Simulation summary

We ran r2SCAN+rVV10 on one Ne atom in amorphous SnO2 (at one cell's lowest site, centred 2.38 Å from the nearest atom of the undisturbed glass, closest contact Ne to O 2.49 Å, at rest) (remark: a learned potential made the glass) and found that its Bader charge of Ne is -0.04 e, its largest displacement of an atom of the glass is 0.12 Å and its strain energy of the glass is 0.05 eV.
When one Ne atom in vitreous GeS₂ (at the transition state in the bottleneck of one simulation cell, centered 2.39 Å from the nearest atom of the unperturbed glass, shortest contact Ne···S 2.75 Å) is calculated with r2SCAN+rVV10 (remark: a learned potential made the glass; the barrier is only a lower bound for its path; the top is approximate, as no saddle converged), the Bader charge of Ne is -0.04 e, the largest displacement of an atom of the glass is 0.45 Å and the strain energy of the glass is 0.14 eV.